Simulation summary

- orthorhombic TaWMo2(010) (#35), 9.1 Å slab: r2SCAN+SOC work function 4.72 eV